[r²SCAN+D4] C4 F12 O5 Sb2(041) (C2/c): surface energy = 0.1 J/m2
[r²SCAN+rVV10] Be1 Mg1 P4 Si2(103) (I4̄) (remark: may be polar): surface energy = 1.2 J/m2
[r2SCAN] Au8Cd (I4/mmm), (411) surface: surface energy = 0.9 J/m2
[r²SCAN+U] Ba2 F6 Mn1(011̄1) (P3̄m1): surface energy = 0.5 J/m2
[r2SCAN] H2 O10 U3(001) (P1̄): surface energy = 0.4 J/m2
[r²SCAN+U] Mg1 Mo2 O4(311) (Fd3̄m) (remark: may be polar): surface energy = 1.8 J/m2
[r2SCAN] spinel MnCr2S4 (Fd-3m), (110) surface: surface energy = 1.0 J/m2
[r²SCAN+rVV10] Ge1 I3(011̄5) (R3̄): surface energy = 0.1 J/m2
[r2SCAN] LaMoO4 (C2/c), (11-1) surface: surface energy = 0.9 J/m2
[r2SCAN] wurtzite InN (P63mc), (21-30) surface: surface energy = 1.5 J/m2
[r2SCAN] RuRh (P-6m2), (0001) surface: surface energy = 2.5 J/m2
[r2SCAN] Al1 La1 Si2(101̄1) (P3̄m1): surface energy = 0.9 J/m2
[r²SCAN+rVV10] Cu4 S1 Te3(010) (Pmn2₁): surface energy = 0.5 J/m2
[r2SCAN] hexagonal LuFeO₃(112̄0) (P6₃cm): surface energy = 1.1 J/m2
[r2SCAN] MnNi4 (I4/m), (121) surface: surface energy = 2.0 J/m2
[r²SCAN+rVV10] C4 N4 S3(120) (P2₁/m): surface energy = 0.2 J/m2
[r2SCAN] alpha-quartz SiO₂(011̄1) (P3₂21): surface energy = 1.3 J/m2 [experimental value: SiO2 (quartz, P3121): mean surface energy 0.78 J/m² (powder)]
[r2SCAN] Heusler Co₂MnSn(331): surface energy = 2.0 J/m2
[r2SCAN] Au4 Cd1 Pd4(301) (I4/mmm): surface energy = 1.2 J/m2
[r2SCAN] MgBeSe2 (I-42d), (101) surface: surface energy = 0.7 J/m2
[r2SCAN] Cs2 Li2 O4 Si1(100) (P1̄): surface energy = 0.3 J/m2
[r²SCAN+rVV10] Ba1 Ca1 I1 N1(011̄5) (R3̄m) (remark: may be polar): surface energy = 0.5 J/m2
[r2SCAN] Co3 Sn2 Ti2(011̄8) (R3m): surface energy = 1.8 J/m2
[r2SCAN] Hf4 Nb1 Sc1 Si4(001) (Pm): surface energy = 2.2 J/m2